NaLuF4 (I4/mcm) by DFT (r2SCAN) -> volume 12.7 Å³/atom
RbIn2Ga2P2 (Immm) by DFT-PBEsol -> volume 27.0 Å³/atom